Calculated properties

barium lead hafnium oxide BaPbHf₂O₆ (space group Amm2), Hf-site In (In_Hf), 1/6 substitution
functional: HSE06
calculated widest gap near the Fermi level: 4.668 eV
calculated gap between filled and empty levels: 0.000 eV
net spin moment of the cell: 1 μB
largest spin moment on one atom: 0.110 μB

zinc titanium oxide Zn₂TiO₄ (space group P4₃22), Ti-site Ta (Ta_Ti), 1/4 substitution
functional: vdW-DF2
net spin moment of the cell: 0.996 μB
largest spin moment on one atom: 0.368 μB

ordered Zr₀.₅Ti₀.₅Te₂ (space group P2/m), Ti-site Ca (Ca_Ti), 1/4 substitution
functional: r²SCAN+rVV10
substitution energy: -0.28 eV

BaAuAl₆ intermetallic (space group P4/mmm)
functional: HISS
density of states within about 0.4 eV of the Fermi level: 0.213 states/eV per atom

lithium oxide Li₂O, film with its surfaces parallel to the (311) planes, roughly 14 angstroms thick
functional: HSE06
ionization energy: 5.08 eV

Mn₂CoNi₅ intermetallic (space group P4/mmm), Mn-site Mo (Mo_Mn) (next to 12 Ni), 1/8 substitution
functional: PBEsol
density of states within about 0.4 eV of the Fermi level: 1.165 states/eV per atom
spin polarisation near the Fermi level: 18.04 %
net spin moment of the cell: 31.84 μB
largest spin moment on one atom: 3.136 μB

TiAl₂ intermetallic (space group P6₃/mmc)
functional: HSEsol
calculated band gap: 0.00 eV

ScTiPd₆ intermetallic (space group P4/mmm)
functional: PBEsol
density of states within about 0.4 eV of the Fermi level: 0.530 states/eV per atom